First-principles data

Al2NiRh [P4/mmm] / optB88-vdW (remark: doubtful: it includes the strain energy of another functional's geometry) / E_form -0.83 eV/atom
Zr2Hf2Se5S3, sheet / PBE / ionization potential 5.80 eV